DFT results

We ran HSE06 on Cu on the Ga site (CuGa) in GaAs and found that its shortest Cu–As bond length, q = 0 is 2.35 Å, its off-centre displacement of the Cu atom at charge 0 is 0.01 Å, its shortest Cu–As bond length, q = -1 is 2.36 Å, its off-centre displacement of the Cu atom at charge -1 is 0.01 Å, its shortest Cu–As bond length, q = -2 is 2.35 Å and its off-centre displacement of the Cu atom at charge -2 is 0.03 Å.